DFT results

Q: What does HSE06+SOC give for As in a void of the film (site 1, with 1 Ti, 3 Ge and 4 Si as neighbours) at a contact of amorphous Ti0.50(Si,Ge)0.50 on Si0.5Ge0.5, sample 14?
A: The dopant segregation energy referenced to the bulk is 1.54 eV and the electron SBH shift is 0.01 eV.

Q: What does r²SCAN (unrelaxed, k points: 4) give for the Ga impurity occupying Si site 2 in atomic plane 2 of an amorphous Ti0.50(Si,Ge)0.50 contact to Si0.5Ge0.5 (sample 2, neighbouring atoms: 1 Ti, 2 Ge and 2 Si)?
A: The dopant segregation energy referenced to the bulk is -0.63 eV and the electron SBH shift is 0.216 eV.